First-principles data

According to r2SCAN, LaAuIn (Pnma) has an electrons per atom (filled shells, In 5s) of 1.2, a band centre from the Fermi level (filled shells, In 5s) of -5.60 eV, an electrons per atom (filled shells, In 5p) of 2.3 and a band centre from the Fermi level (filled shells, In 5p) of -2.07 eV.
According to r2SCAN, Sr4Pd5PtP6 (Immm) has an electrons per atom (filled shells, Pd 4d) of 9.3, a band centre from the Fermi level (filled shells, Pd 4d) of -3.30 eV, an electrons per atom (filled shells, Pt 5d) of 9.0, a band centre from the Fermi level (filled shells, Pt 5d) of -3.50 eV, an electrons per atom (filled shells, P 3p) of 3.9 and a band centre from the Fermi level (filled shells, P 3p) of -3.83 eV.
At the r2SCAN level, Cs2Li2B2P4O15 (P-1) shows an electrons per atom (filled shells, Cs 5p) of 6.0, a band centre from the valence band top (filled shells, Cs 5p) of -5.88 eV, an electrons per atom (filled shells, B 2p) of 1.1, a band centre from the valence band top (filled shells, B 2p) of -6.97 eV, an electrons per atom (filled shells, P 3p) of 1.1 and a band centre from the valence band top (filled shells, P 3p) of -5.43 eV.
According to r2SCAN, BaRu4Sn6 (I-42m) has an electrons per atom (filled shells, Ba 5p) of 5.9, a band centre from the Fermi level (filled shells, Ba 5p) of -13.05 eV, an electrons per atom (filled shells, Ru 4d) of 7.6, a band centre from the Fermi level (filled shells, Ru 4d) of -1.88 eV, an electrons per atom (filled shells, Sn 5s) of 1.5 and a band centre from the Fermi level (filled shells, Sn 5s) of -7.10 eV.
At the r2SCAN level, LaCu4Ge2 (Cmmm) shows an electrons per atom (filled shells, Ge 4s) of 1.4, a band centre from the Fermi level (filled shells, Ge 4s) of -9.05 eV, an electrons per atom (filled shells, Ge 4p) of 3.2 and a band centre from the Fermi level (filled shells, Ge 4p) of -3.35 eV.
At the r2SCAN level, Ti4C2BiAs (P-6m2) shows an electrons per atom (filled shells, Ti 3d) of 2.9, a band centre from the Fermi level (filled shells, Ti 3d) of -2.52 eV, an electrons per atom (filled shells, C 2p) of 3.4, a band centre from the Fermi level (filled shells, C 2p) of -3.49 eV, an electrons per atom (filled shells, Bi 6s) of 1.7 and a band centre from the Fermi level (filled shells, Bi 6s) of -11.88 eV.
At the r2SCAN level, Sr2Rh4PtSn3 (P-4m2) shows an electrons per atom (filled shells, Sn 5p) of 2.8 and a band centre from the Fermi level (filled shells, Sn 5p) of -3.07 eV.
At the r2SCAN+rVV10 level, C2H5IN6PbS (P2_1/c) shows an electrons per atom (filled shells, Pb 6s) of 1.9, a band centre from the valence band top (filled shells, Pb 6s) of -6.41 eV, an electrons per atom (filled shells, Pb 6p) of 1.3, a band centre from the valence band top (filled shells, Pb 6p) of -3.30 eV, an electrons per atom (filled shells, C 2p) of 2.0 and a band centre from the valence band top (filled shells, C 2p) of -6.52 eV.
At the r2SCAN+rVV10 level, C13H11CdNO7 (P-1) shows an electrons per atom (filled shells, N 2p) of 3.2, a band centre from the valence band top (filled shells, N 2p) of -6.93 eV, an electrons per atom (filled shells, H 1s) of 0.6, a band centre from the valence band top (filled shells, H 1s) of -6.42 eV, an electrons per atom (filled shells, Cd 4d) of 10 and a band centre from the valence band top (filled shells, Cd 4d) of -6.28 eV.
According to r2SCAN, NiRh4Zn2Sn (P4/mmm) has an electrons per atom (filled shells, Sn 5s) of 1.3, a band centre from the Fermi level (filled shells, Sn 5s) of -8.78 eV, an electrons per atom (filled shells, Sn 5p) of 2.8 and a band centre from the Fermi level (filled shells, Sn 5p) of -4.58 eV.
According to r2SCAN+rVV10, Ca2PbSnTe4 (P4/mmm) has an electrons per atom (filled shells, Pb 6s) of 1.9, a band centre from the valence band top (filled shells, Pb 6s) of -8.10 eV, an electrons per atom (filled shells, Pb 6p) of 1.9, an electrons per atom (filled shells, Sn 5s) of 1.9, a band centre from the valence band top (filled shells, Sn 5s) of -6.26 eV and an electrons per atom (filled shells, Sn 5p) of 1.9.
At the r2SCAN level, ScNiAuZn (F-43m) shows an electrons per atom (filled shells, Zn 3d) of 10 and a band centre from the Fermi level (filled shells, Zn 3d) of -7.42 eV.